Calculated properties

Q: What does HSE06 on r2SCAN geometries give for Pb dopant on the Si lattice site at the positive (interstitial) Frank partial in Si (silicon) (space group No. 227) (Burgers vector 1/3⟨111⟩, line along ⟨110⟩, fault plane (111), core structure: 5/7 ring, with every atom fourfold, one defect per 15.4 Å of line) (remark: not checked against measurements)?
A: The most stable charge state (at the core, Fermi level at mid-gap) is 0.00 e and the most stable charge state (in the bulk, Fermi level at mid-gap) is 0.00 e.